## V_O defect in amorphous In-Ga oxide, In/Ga = 1/5, EF = E_CBM, μ = ½E(O₂)
HISS results
remark: a learned potential made the glass; not checked against measurements
spread (σ) between samples of the lowest formation energy plus long-range migration barrier, charge +2: 0.19 eV

## HF-aided reaction of Si(NH₂)₃-NH₂ (SiN cluster model) with liquid water to break the Si-N bond, associative pathway, 3 additional explicit waters, etchant concentration 1 mol/L
ωB97M-V/SMD//B3LYP-D4 results
remark: this method missed its lab check
electronic energy change from the separate reactants to the fourth intermediate (adduct): -78.4 kJ mol⁻¹
electronic energy change from the separate reactants to transition state 3 (2 hydrogen transfers): -71.0 kJ mol⁻¹
electronic energy ΔE of intermediate 5 (adduct) with respect to the free reactants: -146.3 kJ mol⁻¹
electronic energy of TS4 (Si–N bond cleavage) relative to the separated reactants: -103.7 kJ mol⁻¹
electronic energy of the post-reaction complex with respect to the separated reactants: -185.3 kJ mol⁻¹